Simulation summary

crystal; space group; theory; result
CaRuPtSi2; No. 119; r²SCAN; formation energy -0.95 eV per atom
PtB; P-1; r²SCAN; "absorption of a small sphere in water (400 to 700 nm) 9.5 μm²/μm³; absorption of a small sphere in water (700 to 1350 nm) 8.3 μm²/μm³"
Sr3Pd7B2; No. 166; r²SCAN; "states at the Fermi level per eV per atom of its element (Sr 4d) 0.21; states at the Fermi level per eV per atom of its element (Pd 4d) 0.11; states at the Fermi level per eV per atom of its element (B 2p) 0.32"
Cu3Ta8S24; No. 6; r²SCAN; "states at the Fermi level per eV per atom of its element (Cu 3d) 0.046; states at the Fermi level per eV per atom of its element (Ta 5d) 0.40; states at the Fermi level per eV per atom of its element (S 3p) 0.058"
Ca2Y; No. 63; r²SCAN; "mean Bader charge (Ca) 0.68 e; mean Bader charge (Y) -1.36 e"
Na2MnVSe4; No. 10; r²SCAN; "resistivity times mean free path along worst axis 145 ×10⁻¹⁶ Ω m²; spin polarisation of current 100 %"
Sc5Pt4Si6; No. 71; r²SCAN; resistivity times mean free path along worst axis 76.6 ×10⁻¹⁶ Ω m²
MnTi2F9; C2/m; r²SCAN+U; "log moment slope with log volume 0.03; hydrostatic bulk modulus 89.9 GPa"